Computed values

SiTe2 (space group I-42d), (1 1 0) surface, t_film = 15.5 Å
functional: PBEsol
γ_surf: 0.47 J/m^2

indium aluminum oxide (InAlO3) (space group R3c), (11-20) surface, t_film = 7.8 Å
functional: r²SCAN
γ_surf: 1.50 J/m^2

NiPdGeSi (space group Pmn2_1), (0 1 0) surface, t_film = 16.6 Å
functional: PET-OMat-S (machine-learned potential)
γ_surf: 1.18 J/m^2

PdNiSi2 (space group P21), (100) surface, 13.6 Å film
functional: MACE-MPA-0 (machine-learned potential)
γ_surf: 1.06 J/m^2

ThOS (space group P4/nmm), (100) surface, 3.9 Å film
functional: TPSS
remark: doubtful: it includes the strain energy of another functional's geometry
γ_surf: 0.65 J/m^2

TiO2-B, (1 0 0) surface, t_film = 11.5 Å
functional: SevenNet-0 (machine-learned potential)
γ_surf: 0.69 J/m^2
measured: TiO2 (rutile, P42/mnm): mean surface energy = 2.2 J/m² (calorimetry)

Ta (space group Im-3m), (110) surface, 16.3 Å film
functional: LDA
remark: doubtful: it includes the strain energy of another functional's geometry
γ_surf: 2.68 J/m^2
measured: Ta (bcc, Im-3m): mean surface energy = 2.8 J/m²

cadmium tin telluride (CdSn2Te3) (space group P-3m1), (10-10) surface, t_film = 7.8 Å
functional: PBE
γ_surf: 0.24 J/m^2

Ag-Al compound AgAl5 (space group C2/m), (1 0 0) surface, t_film = 7.0 Å
functional: r²SCAN
γ_surf: 0.91 J/m^2

CuAsN2 (space group I-42d), (1 1 0) surface, t_film = 8.0 Å
functional: PBE
remark: doubtful: it includes the strain energy of another functional's geometry
γ_surf: 0.63 J/m^2

RuIr (space group P-6m2), (11-20) surface, 9.5 Å film
functional: PET-MAD-S 1.6 (machine-learned potential)
γ_surf: 3.36 J/m^2

ordered CdS0.4Se0.2Te0.4 (space group R3m), (11-20) surface, t_film = 8.7 Å
functional: SevenNet-l3i5 (machine-learned potential)
γ_surf: 0.19 J/m^2

chalcopyrite GaCuSe2, (1 1 0) surface, t_film = 17.7 Å
functional: PBE
remark: doubtful: it includes the strain energy of another functional's geometry
γ_surf: 0.32 J/m^2

B2 ZnTi, (1 1 0) surface, t_film = 4.4 Å
functional: rSCAN
remark: doubtful: it includes the strain energy of another functional's geometry
γ_surf: 1.93 J/m^2

Fe-Co-Pt compound FeCo2Pt (space group Pmmm), (1 1 0) surface, t_film = 4.2 Å
functional: PBE
remark: doubtful: it includes the strain energy of another functional's geometry
γ_surf: 2.05 J/m^2

BiAl3AsSb (space group P3m1), (11-20) surface, t_film = 8.6 Å
functional: PET-OMat-S (machine-learned potential)
γ_surf: 0.44 J/m^2